## Y3N (space group R-3c, rhombohedral)
r2SCAN+SOC results
electronic density of states near the Fermi level (within about 0.2 eV): 1.081 states/eV per atom

## BaRhCoP2 (space group I-4m2), on the lattice of BaRhCoAs2
PBEsol+SOC results
electronic density of states near the Fermi level (within about 0.2 eV): 0.761 states/eV per atom
highest spin moment of any atom: 0.544 Bohr magnetons
largest magnitude of the atomic orbital moment μ_L: 0.010 Bohr magnetons

## LaZrCo2Sn2 (space group P-3m1, trigonal), fixed LaZrCo2Ge2 cell
LDA results
electronic density of states near the Fermi level (within about 0.2 eV): 0.565 states/eV per atom

## Sc3TiSn2N2 (space group P3m1)
PBEsol results
electronic density of states near the Fermi level (within about 0.2 eV): 0.386 states/eV per atom
G_Hill: 83.96 GPa
Hill-averaged Young's modulus: 206.2 GPa
elastic stiffness constant C11: 241.2 GPa
elastic stiffness constant C12: 78.07 GPa
elastic stiffness constant C13: 62.16 GPa